## Pca2_1 HfO₂ (001) slab in vacuum (6 cation layers), polar axis along c, under +1.5% biaxial strain, clean surfaces labeled by the as-cut polarization
HSE06 on r²SCAN+rVV10 geometries results
remark: not checked against measurements
energy of the equally strained parent crystal relative to the unstrained bulk monoclinic (P21/c) phase: 92.4 meV per cation

## Pca2_1 Hf₀.₅Zr₀.₅O₂ (101) slab in vacuum (8 cation layers), polar axis c, Hf and Zr in alternate planes, at -1.5% biaxial strain, bare, faces named by its polarization as cut
HSE06 on r²SCAN+rVV10 geometries results
remark: not checked against measurements
energy of the equally strained parent crystal relative to the unstrained bulk monoclinic (P21/c) phase: 85.2 meV per cation

## a free-standing (001) film of 6 cation layers cut from polar orthorhombic (Pca21) ZrO2, polar axis c, at +3% biaxial strain, bare, faces named by its polarization as cut
one-shot HSE06 on r²SCAN+rVV10 orbitals and geometries results
remark: not checked against measurements
energy of the equally strained parent crystal relative to the unstrained bulk monoclinic (P21/c) phase: 143.3 meV per cation